Calculated properties

| Compound | Symmetry | Theory | Co 3d PDOS at E$_{F}$ (states/eV/Co atom) | Ga 4s PDOS at E$_{F}$ (states/eV/Ga atom) | Ga 4p PDOS at E$_{F}$ (states/eV/Ga atom) | Sn 5s PDOS at E$_{F}$ (states/eV/Sn atom) | Sn 5p PDOS at E$_{F}$ (states/eV/Sn atom) |
|---|---|---|---|---|---|---|---|
| CoGaSn | C2/m, monoclinic | DFT (r2SCAN) | 0.53 | 0.039 | 0.21 | 0.063 | 0.16 |